DFT results

Task: estimate the DFT (r2SCAN) result for a neutral missing nitrogen atom (v_N) in Ti6Ga2N (P4/mmm, tetragonal) (36-atom cell).
Answer: average outward displacement of the defect's nearest neighbors -0.056 angstrom and displacement d_max of the most displaced host atom 0.060 angstrom

Q: What does DFT (r2SCAN) give for a neutral Ge-on-Au antisite (site 3 of 3) in Ba2Au4AlGe3 (P-4m2) (30-atom cell)?
A: The average outward displacement of the defect's nearest neighbors is 0.025 angstrom and the displacement d_max of the most displaced host atom is 0.148 angstrom.